DFT results

According to PW91, MgAgCu (Imma) (-2% uniaxial strain along [010]) has an electronic density of states near the Fermi level (within about 0.2 eV) of 0.387 states/eV per atom.
At the GLLB-SC level, rhombohedral PbCdSe2 (R3m) shows a hole effective mass (harmonic mean over directions) of 0.644 m_0.
At the PBEsol level, tetragonal Tl5Te3 (I4/mcm) (-2% biaxial strain in the (100) plane) shows a theoretical band gap of 0.0 eV. In the lab, unstrained Tl5Te3 (body-centered tetragonal, I4/mcm) shows a band gap of 0 eV (a metal, no gap).
At the LDA level, calcite-type GaBO3 shows an electron band mass of 0.63 m_0.
According to r2SCAN0, FeAsCl (Pmn21) (at 7.5 GPa) has a theoretical direct gap E_g,dir of 2.822 eV.
According to LDA, tetragonal RbGaCuN2 (P-4m2) has a volume per atom of 16 Å³ per atom.
According to PBEsol, trigonal CoPt2Ni2Si4 (P3m1) (-1% uniaxial strain along [0001]) has an electronic density of states near the Fermi level (within about 0.2 eV) of 0.481 states/eV per atom, a strain energy per atom of 0.851 meV per atom and a uniaxial stress (tension positive) of -1.818 GPa.
According to PBE+D3(BJ), trigonal TiSn3S3Se5 (P3m1) (+1% biaxial strain in the (0001) plane) (remark: doubtful: the gap is so narrow that the bands may be inverted) has an electron band mass of 0.75 m_0.